DFT results

Crystal  Symmetry  System  Functional  Remark  Result
hexagonal praseodymium ruthenium carbide PrRu3C2  #191  -  PET-OMat-S (machine-learned potential)  -  formation energy per atom 0.00 eV/atom
monoclinic silver titanium fluoride Ag5Ti2F13  #12  (001)-plane biaxial strain: +1%  DFT-PBEsol  -  longest Ag–X distance (X = first-shell neighbor) 2.684 Å; out-of-plane strain normal to (001) -1.280 %
molybdenum ditelluride (MoTe2)  -  2D slab, -2% in-plane uniaxial strain perpendicular to the shortest lattice vector  DFT-PBE  -  lattice parameter a 3.516 Å; length of lattice vector b 6.233 Å; mean nearest-neighbour (NN) spacing 2.754 Å; height difference Δz between the highest and lowest atoms 4.180 Å; shortest bond length from Mo to its first coordination sphere 2.721 Å; longest Mo–X distance (X = first-shell neighbor) 2.850 Å
Ta2AsP  Imm2  +2.25% uniaxial strain along [100], other dimensions held  DFT-PBE  doubtful  electronic DOS in a window of about ±0.2 eV centered on the Fermi energy 0.142 states/eV per atom
ZrSSe  P3m1  -  PBE+D3(BJ)  -  density 4.850 g cm⁻³; mean nearest-neighbour (NN) spacing 2.598 Å; lattice parameter a 3.686 Å; unit-cell parameter c 5.887 Å; Zr-site bond length averaged over the 6 nearest neighbours 2.621 Å
cubic tin germanide SnGe  #216  -  PET-OMAD-S (machine-learned potential)  -  S-wave velocity of the polycrystalline material 2.134 km/s; θ_D^el 231.7 K
tetragonal strontium lead titanium oxide SrPbTi2O6  #107  uniaxial strain ε = -2.25% along [001]  MACE-MPA-0 (machine-learned potential)  -  strain energy per atom 1.408 meV per atom; longitudinal stress in uniaxial tension (+) or compression (−) -1.776 GPa
trigonal In4PAs3  #156  -  DFT-PBE  doubtful  G_VRH 23.72 GPa; modulus of elasticity (Hill average) 61.68 GPa; second-order elastic constant C11 83.83 GPa; second-order elastic constant C12 41.76 GPa; second-order elastic constant C13 26.99 GPa; second-order elastic constant C33 103.8 GPa
hexagonal manganese platinum arsenide MnPtAs  #189  AFM, alternating (0001) planes  DFT-PBE  -  mean atomic volume 16.2 Å^3/atom
tetragonal Ge3S2Se  #139  -  PET-MAD-S 1.6 (machine-learned potential)  -  formation energy per atom -0.15 eV/atom
SnSiGe2  P3m1  -  rVV10  -  mean atomic volume 26.6 Å^3/atom
Al4N3P  Amm2  -  DFT-r2SCAN  -  lowest zone-center optical phonon frequency (negative if imaginary) 161.5 cm⁻¹